1. antiperovskite Co₄N, Cd_{Co} (14-fold site), 3.12% Cd doping: PBEsol density of states N(E) averaged over approximately EF ± 0.4 eV 1.196 states/eV per atom, spin polarization P close to the Fermi level -69.93 %, net magnetic moment of the simulation cell (spin only) 45.77 μ_B, highest spin magnetic moment among all atomic sites 1.934 μ_B
2. Fe₃Co₅Ni₂ (Cm): PBEsol density of states N(E) averaged over approximately EF ± 0.4 eV 1.229 states/eV per atom, spin polarization P close to the Fermi level -30.23 %, highest spin magnetic moment among all atomic sites 2.400 μ_B
3. Zr₄O₄Te₃S (I4mm): rev-vdW-DF2 formation energy per atom -2.36 eV atom⁻¹
4. ScMnGe (P4/nmm), (001) surface, 13.4 Å film: HSE06 density of states N(E) averaged over approximately EF ± 0.2 eV 0.291 states/eV per atom, spin polarization P close to the Fermi level -65.17 %, highest spin magnetic moment among all atomic sites 3.827 μ_B
5. Ag3Cu2 (R-3m), (11-20) surface, 11.1 Å film: r2SCAN+D4 WF 4.20 eV
6. Rh3AuZn4 (Pmmm), Cd substituting for Au, 1 in 4: r2SCAN a 3.119 Å, b 4.211 Å, c-axis length 8.433 Å, average nearest-neighbor distance at the 14-coordinate dopant site 2.821 Å, relative change in volume per atom 0.569 %
7. Zr₂NbSe₆, I_{Se} (next to 1 Nb and 2 Zr) in a sheet, 1 out of 18: r2SCAN (remark: doubtful) WF 5.00 eV
8. (110)-oriented CeSi₂ surface (I4₁/amd), 8.6 Å slab: r2SCAN average distance from each atom to its closest neighbor 2.580 Å, film thickness t from the outermost nuclear positions 7.247 Å, separation of the closest pair of atoms 2.312 Å
9. In₂Al₅P₃Sb₄ (R3m): optB88-vdW (remark: doubtful: it includes the strain energy of another functional's geometry) formation energy per atom -0.27 eV atom⁻¹
10. (001)-oriented Rh₆Zn₅B surface (Immm), 18.4 Å slab: r2SCAN+SOC density of states N(E) averaged over approximately EF ± 0.2 eV 0.552 states/eV per atom
11. Au₇Al₃ (P6₃mc), Hg_{Al}, 1 out of 12: r2SCAN+SOC density of states N(E) averaged over approximately EF ± 0.4 eV 0.271 states/eV per atom
12. PdNi₅Se₈ (F4̄3m): PBEsol mean atomic volume 17.6 Å³ per atom
13. Ge3Si8C (Cm), neutral Ge vacancy (next to 2 Ge and 2 Si), 36-atom cell, from the pure elements: LDA (remark: doubtful: it includes the strain energy of another functional's geometry) defect formation energy 1.78 eV
14. NiAlNO (P4/nmm): r2SCAN formation energy per atom -1.32 eV atom⁻¹
15. LiAgPbMnCl₆ (R3): r2SCAN net magnetic moment μ 0.50 μ_B/atom
16. (100)-oriented GaAl₄PAs₄ surface (Imm2), 8.0 Å slab: HLE17 calculated electronic band gap 2.07 eV
17. InBi (P6̄m2): AM05 (remark: doubtful: it includes the strain energy of another functional's geometry) formation energy per atom 0.05 eV atom⁻¹
18. Cu₂SiS₃ (Cmc2₁): r2SCAN a 10.91 Å, b 6.353 Å, c-axis length 6.042 Å [experiment: a = 3.684, c = 6.004 Å (high-temperature form, 298 K, on the paper's own axes)]
19. Ti₃VRu₈Ni₄ (I4/mmm): PET-OMat-S (machine-learned potential) mean atomic volume 13.3 Å³ per atom
20. ReO3-type TiF₃, Ru_{Ti}, 1 out of 8: BLYP (remark: doubtful: it includes the strain energy of another functional's geometry) energy of substitution 6.61 eV
21. AlB2-type NbB₂ (P6/mmm), In_{Nb}, 1 out of 8: r2SCAN energy of substitution 5.56 eV
22. (110)-oriented wurtzite-stannite Li₂CdGeS₄ surface, 10.2 Å slab: TASK EA 2.26 eV
23. Mg₂Ga₂AlVS₆Se₂ (Cm): r2SCAN theoretical density 3.162 g/cm³, average distance from each atom to its closest neighbor 2.306 Å, a 10.67 Å, b 7.772 Å, c-axis length 7.805 Å, ∠(a, c) of the conventional cell 90.40 °
24. Ta₄VMo, slab model of the (110) surface, thickness ≈ 9 Å, Ti substituted for the outermost V: HSE06 WF 4.89 eV